DFT results

Crystal	Case	Functional	Average Si–Ge bond length (3 bonds of the defect Si, 64-site supercell, single k-point) [Å]
diamond-cubic Ge	Sb–Si defect pair (Sb_Ge–Si_Ge), at the measured lattice, charge +1, C3v symmetry	RPBE	2.395